Simulation summary

Formula, System, Method, Remark, Binding energy E_b of the nitrogen 1s level with respect to the vacuum level of the surface without adsorbates (calibrated to one measured line) [eV]
"Ge(100)-(2×1), with one OH and one H on each dimer, and every OH on the same side of the row", "N atom (in F2N; bonded to 2 F, and to Ge of the surface) of reacted NF3 (split into F2N (on Ge) and F (on Ge)), coverage 0.78 per nm²", r2SCAN ΔSCF on r2SCAN+rVV10 geometries, "other products may be lower; less sure, as electrons probably drifted into a level that the hole pulls down", 406.85